| compound | case | method | remark | result |
|---|---|---|---|---|
| α-cristobalite SiO<sub>2</sub>(101) with 4.9 single Si-OH groups per nm² | reaction O-H* + Ni(dmamp)2 → O-Ni(dmamp)* + Hdmamp (first ligand exchange; dmamp = 1-dimethylamino-2-methyl-2-propoxo), surface cell area 1.63 nm² | ωB97M-V//r2SCAN+rVV10 | r2SCAN+rVV10 missed its lab check on barriers; a higher saddle may lie on the way; a lower path may exist; a spin crossing wasn't calculated | activation barrier (from the adsorbed state) 0.36 eV; transition-state energy (relative to the separated reactants) -1.50 eV; reverse barrier (from the adsorbed products) 0.23 eV; overall barrier (largest rise from any state to a later one, desorption included) 1.36 eV |
| β-Si<sub>3</sub>N<sub>4</sub>(10-10) with a mixed termination of 4.5 NH<sub>2</sub> nm⁻² and 4.5 NH nm⁻² | etch step (*N)2SiF2 + HF(g) + HF(g) → (*N)SiF3 + *NH + HF(g) (HF breaking the Si-N back bond, with a second HF as the proton's relay; once the site has reacted with 1 HF), 1.32 nm² supercell | HSE06-D3(BJ)//r2SCAN+rVV10 | r2SCAN+rVV10 missed its lab check on barriers; a higher saddle may lie on the way; a proton is already shared or passed in the adsorbed state | activation barrier (from the adsorbed state) 2.20 eV |
| Si(100)-(2×1), with one F on each dimer atom | etch step (*Si)2(*SiF)SiF + HF(g) → (*Si)2SiF2 + *SiHF (HF breaking the Si-Si dimer bond; biaxially strained by +2%), 1.23 nm² cell | RPBE//r2SCAN+rVV10 | r2SCAN+rVV10 missed its lab check on barriers | activation barrier (from the adsorbed state) 1.51 eV |
| fluorinated w-ZnO(10-10) bearing 11.9 F per nm² | etch step HF(g) → F (on 3 Zn) + H (on 1 O), with the surface's O-Zn parted (HF splitting its H-F bond, starting over Zn and O), 1.34 nm² supercell | RPBE//r2SCAN+rVV10 | not checked against measurements; a higher saddle may lie on the way; a lower path may exist; the saddle covers only a later part of the step; the surface is metastable, as it has a lower form | activation barrier (from the start of the path) 0.09 eV; transition-state energy (relative to the separated reactants) -0.32 eV; overall barrier (largest rise from any state to a later one) 0.29 eV |
| Ge(111) with a monolayer of H (one on each outermost Ge atom) | etch step (*Ge)SiI3 + H2O(g) → *GeH + SiI3(OH)(g) (H2O breaking the last Si-Ge back bond), 1.25 nm² supercell | r2SCAN+rVV10 | this method missed its lab check on barriers | activation barrier (from the adsorbed state) 1.68 eV; transition-state energy (relative to the separated reactants) 1.43 eV; reverse barrier (from the adsorbed products) 2.14 eV; overall barrier (largest rise from any state to a later one, desorption included) 1.68 eV |
| a-Ta<sub>2</sub>O<sub>5</sub> surface with OH coverage of 4.7 nm⁻² | etch step *Ta + *OH + HCl(g) + H2O(g) → *Ta-Cl + H2O(g) + H2O(g) (HCl turning OH into H2O, with H2O as the proton's relay), initial Ta coordination: O at 1.90, O at 1.90, O at 1.90, O at 2.04, O at 2.09, O at 2.10 Å, lateral cell area 1.27 nm² | RPBE//r2SCAN+rVV10 | not checked against measurements; a higher saddle may lie on the way; one patch of a glass that a learned potential made; the saddle covers only a later part of the step; the surface is metastable, as it has a lower form | activation barrier (from the adsorbed state) 0.26 eV; transition-state energy (relative to the separated reactants) -0.14 eV |
| hydroxylated m-HfO<sub>2</sub>(-111) with 2.3 terminal and 2.3 bridging OH per nm² | reaction O-ZrCl3* + H2O → O-ZrCl2(OH)* + HCl (co-reactant's ligand exchange; following O-H* + ZrCl4 → O-ZrCl3* + HCl; the grafted Zr is bonded to two O and one OH of the surface), 1.31 nm² surface cell | RPBE//r2SCAN+rVV10 | r2SCAN+rVV10 missed its lab check on barriers; a higher saddle may lie on the way; the barrier may be largely the molecule's release from another site | activation barrier (from the adsorbed state) 1.20 eV; transition-state energy (relative to the separated reactants) 0.44 eV; reverse barrier (from the adsorbed products) 0.06 eV; overall barrier (largest rise from any state to a later one, desorption included) 1.20 eV |
| clean bixbyite-type In<sub>2</sub>O<sub>3</sub>(111) | etch step *OH + *OH → *O + H2O(g) (H2O forming from OH and a neighbouring OH; once the site has reacted with 2 HCl), 1.78 nm² supercell | rev-vdW-DF2//r2SCAN+rVV10 | not checked against measurements; the initial surface may have a lower form | activation barrier 1.37 eV |
| pristine amorphous Al<sub>2</sub>O<sub>3</sub> surface | ligand transfer O* + COF2 → O-COF* + F*, which hands F to a top Al atom (originally bonded to 3 O), surface unit cell of 1.11 nm² | RPBE//r2SCAN+rVV10 | not checked against measurements; a higher saddle may lie on the way; one patch of a glass that a learned potential made; the saddle covers only a later part of the step | activation barrier (from the adsorbed state) 0.23 eV; transition-state energy (relative to the separated reactants) -0.34 eV |